We ran DFT-r2SCAN on C12H9ClMnN8 (space group P-1) and found that its spin-wave velocity along the slowest direction is 0.23 km s⁻¹.